Simulation summary

triclinic BiRuO₅ in P-1, No. 2, no spin
functional: r²SCAN+rVV10
E_f: -0.97 eV/atom

triclinic Th₃Mo₂Os₅ in P-1, No. 2
functional: r2SCAN meta-GGA
E_f: -0.14 eV/atom

BaGa2TiO6 in R3m
functional: r2SCAN meta-GGA
E_f: -2.72 eV/atom

trigonal Ba₂SnO₃ in P-3m1, No. 164
functional: r2SCAN meta-GGA
E_f: -2.38 eV/atom

tetragonal LiGaAl₂As₂Se₂ in P-4m2, No. 115
functional: r2SCAN meta-GGA
E_f: -0.89 eV/atom

CoPtGa2O6 in Pbcn
functional: r²SCAN+U
E_f: -1.56 eV/atom

trigonal TaW₂N₅ in P3, No. 143
functional: r2SCAN meta-GGA
E_f: -0.60 eV/atom

BPO4 in P42/m
functional: r²SCAN+rVV10
E_f: -2.37 eV/atom

tetragonal ZrTi₅Sb₂ in P-4m2, No. 115
functional: DFT (PBEsol)
E_f: -0.42 eV/atom

MgZnBe4N4 in R3m
functional: r2SCAN meta-GGA
E_f: -0.97 eV/atom

tetragonal Hf₄CoPd₅Sn₄ in P-42m, No. 111
functional: r2SCAN meta-GGA
E_f: -0.63 eV/atom

Sm3Ir3O11 in Pn-3
functional: r2SCAN meta-GGA
E_f: -2.17 eV/atom

rhombohedral Sc₃MgPtP₅ in R-3m, No. 166
functional: r²SCAN+rVV10
E_f: -1.25 eV/atom

rhombohedral Th₂WSiN₆ in R-3, No. 148
functional: r2SCAN meta-GGA
E_f: -1.33 eV/atom

tetragonal Fe₃Cu₅ in P4/mmm, No. 123
functional: r2SCAN meta-GGA
E_f: 0.11 eV/atom

cubic LaBi₃O₆ in Ia-3, No. 206
functional: r²SCAN+rVV10
E_f: -1.87 eV/atom